First-principles data

At the HSE06 level, a substitutional silicon defect (Si_C) near the SiO₂-on-SiC interface (4H polytype, (11̄00) plane) (5.6 Å into the 4H-SiC from interface 2, at a site bonded to 4 Si) (remark: one site in one model; one charge is only metastable; this method missed its lab check) shows a thermodynamic transition level ε(+2/+1) relative to the 4H-SiC valence band maximum of -0.20 eV, a (+2/+1) level below EC of 4H-SiC of 3.33 eV, a (+2/+1) charge transition level above the VBM of amorphous SiO₂ of 2.29 eV and an EC − Et (+2/+1, a-SiO₂) of 5.18 eV.